Simulation summary

Compound  Space group  System  experiment  Theory  Remark  Result
AlFe₈Nb₂Ta  P3m1  Cu_Fe defect (site 2 of 4), 1 out of 24  -  vdW-DF2  -  density of states N(E) averaged over approximately E_F ± 0.4 eV 1.181 states/eV per atom; spin polarization P close to the Fermi level -2.00 %; cell spin magnetic moment 27.54 μ_B; maximum local spin moment 1.503 μ_B
Rh₆HfSb  P4/mmm  Cᵢ× defect, supercell of 32 atoms  -  r2SCAN  -  density of states N(E) averaged over approximately E_F ± 0.4 eV 0.635 states/eV per atom
Sn₂Ir  Fm3̄m  (311) facet, 9.6 Å thick layer  -  HSE06  doubtful: it includes the strain energy of another functional's geometry  surface energy per unit area 1.30 J/m^2
Au4CuGa  Cmmm  (010) surface, 10.9 Å film  -  PBEsol  -  density of states N(E) averaged over approximately E_F ± 0.2 eV 0.350 states/eV per atom
GaPdMg₃  Pmmn  -  -  BEEF-vdW  doubtful: it relaxed to a cell whose proportions differ from the given one's by over 8%  density of states N(E) averaged over approximately E_F ± 0.4 eV 0.341 states/eV per atom
GaZnBa  Pnma  Znᵢ× defect, supercell of 24 atoms  -  PBEsol  -  density of states N(E) averaged over approximately E_F ± 0.4 eV 0.533 states/eV per atom
AlZnY₄  P4/mmm  -  -  mBEEF  -  density of states N(E) averaged over approximately E_F ± 0.2 eV 0.996 states/eV per atom
Ni₃Rh  P6₃/mmc  -  -  r2SCAN  -  a 5.082 Å; length of lattice vector c 4.118 Å; D_calc 10.06 g/cm3; mean nearest-neighbor separation 2.502 Å; minimum distance between any two atoms 2.489 Å
Al₅NiTi  P4/mmm  Pt_Ni defect, 1 out of 4  -  TM  -  density of states N(E) averaged over approximately E_F ± 0.4 eV 0.475 states/eV per atom
AgAu₃La₂  Fmmm  Hg_Au defect (site 1 of 2), 1 out of 18  -  r2SCAN  -  density of states N(E) averaged over approximately E_F ± 0.4 eV 0.712 states/eV per atom
InGaSeTe  P3m1  sheet, 2 layers  -  HISS  -  calculated electronic band gap 1.20 eV
CrTa₃  P4/mmm  (110) facet, 8.9 Å thick layer  -  HSE06  -  WF 4.77 eV
AgYMg₂  F4̄3m  Y_Mg× defect (next to 4 Mg and 4 Y), 32 atoms per supercell, pure elements as reference  -  r2SCAN  -  defect formation enthalpy ΔH_f 0.96 eV
HfSnS3Se  P3m1  P substituting for S (site 4 of 6), 1 in 18  -  HSE06+D3(BJ)  doubtful  calculated maximum gap around the Fermi energy 0.763 eV
SnIn₃AuSb  Pmm2  Ge_Sn defect, 1 out of 4  -  PBEsol  -  substitution energy 0.15 eV
Cu₃CsS₂  P3̄m1  V_S× defect, 36 atoms per supercell, pure elements as reference  -  r2SCAN  -  defect formation enthalpy ΔH_f 3.27 eV
ScBi2AlO6  P21/c  Pb substituting for Bi, 1 in 8  -  r2SCAN  -  calculated maximum gap around the Fermi energy 2.589 eV; calculated HOMO-LUMO gap 0.281 eV
AgGaOS  P21/c  (001) surface, 5.8 Å film  -  HSE06  -  calculated electronic band gap 3.06 eV
ScIn₅N₆  Pmm2  -  -  vdW-DF3-opt2  -  calculated electronic band gap 0.25 eV
Ru₃Sc₃Ge₂Si  P6̄2m  -  -  rev-vdW-DF2  -  density of states N(E) averaged over approximately E_F ± 0.4 eV 0.330 states/eV per atom
NiCoScGe₂  I4̄m2  -  -  PET-OMat-S (machine-learned potential)  -  bulk modulus B 126 GPa
MoW₂  I4/mmm  (100) facet, 11.0 Å thick layer  -  r2SCAN  -  density of states N(E) averaged over approximately E_F ± 0.2 eV 0.885 states/eV per atom
mercury sulfide (HgS)  Pmn2₁  (100) facet, 15.3 Å thick layer  HgS (phase not stated): ionisation energy = 5.9 eV (photoelectric threshold)  r2SCAN  -  ionization potential 5.68 eV
Al₂Ag₅  I4/mmm  (110) facet, 10.8 Å thick layer  -  PBEsol  -  density of states N(E) averaged over approximately E_F ± 0.2 eV 0.320 states/eV per atom
gallium fluoride (GaF₃)  R3̄c  (101̄0) facet, 5.8 Å thick layer  bulk GaF3 (R-3c): band gap = 9.8 eV  HSE06  -  calculated lowest direct band-gap energy E_dir 6.612 eV
V₅Se₂S₂  C2/m  Vac_V× defect (next to 2 S, 2 Se and 8 V), supercell of 27 atoms  -  r2SCAN  -  average outward breathing displacement of the defect's nearest neighbours -0.009 Å; largest displacement magnitude among host-lattice atoms 0.116 Å
Pt₂TaSSe₅  P3m1  -  -  HSE06+D3(BJ)  -  density of states N(E) averaged over approximately E_F ± 0.4 eV 0.173 states/eV per atom
Ni₆Pd₂Fe  C2/m  (010) facet, 7.1 Å thick layer  -  r2SCAN  -  net magnetization 0.95 Bohr magnetons per atom
RhBaB  P4/nmm  -  -  HSE06  doubtful: it includes the strain energy of another functional's geometry  formation energy per atom -0.52 eV/atom
AgY₃Mg₂  P4/mmm  (110) facet, 7.8 Å thick layer  -  BLYP  -  density of states N(E) averaged over approximately E_F ± 0.2 eV 1.177 states/eV per atom
ZrSiC₂  P3m1  Liᵢ× defect, 36 atoms per supercell, pure elements as reference  -  r2SCAN  -  defect formation enthalpy ΔH_f 0.72 eV
Zn₅AuNi₆  P2/m  (001) facet, 12.5 Å thick layer  -  HSE06  doubtful: the cells may differ in a second way, such as a distortion that only some of them made, so their differences needn't come from the stated change  density of states N(E) averaged over approximately E_F ± 0.2 eV 0.291 states/eV per atom